Simulation summary

We ran HSE06 on Ga_In in In₄AlAs₅ [I-4] (site fraction 1/16) and found that its substitution energy E_sub is -0.11 eV.

When Mn substituting for Co (site 3 of 3) in IrCo7Si8 [R3] (1 in 14) is calculated with BEEF-vdW (remark: doubtful: it includes the strain energy of another functional's geometry), the substitution energy E_sub is 0.50 eV.

We ran PBEsol on In_Mo (site 3 of 3) in Mo₇CrN₈ [P3m1] (site fraction 1/14) and found that its substitution energy E_sub is 4.28 eV.

We ran PBEsol on Ge substituting for As (site 3 of 4) in Ga4Al3As4Sb3 [P1] (1 in 8) and found that its substitution energy E_sub is 1.02 eV.